Calculated properties

* amorphous InGaZnO4 of low density (5.24 g/cm³), O atom (bonded to 2 In, 1 Ga and 1 Zn; 3.82 Å from the defect) at an O vacancy (charge +2; the missing O was bonded to 2 In, 1 Ga and 1 Zn; nearest metals Zn at 1.9 Å, Ga at 2.0 Å, In at 2.3 Å, In at 3.1 Å and In at 3.6 Å): HSE06 on r2SCAN geometries (remark: such values missed their lab check; a learned potential made the glass; includes a lasting rearrangement of the glass) ¹⁷O NMR quadrupolar coupling parameter C_Q -3.45 MHz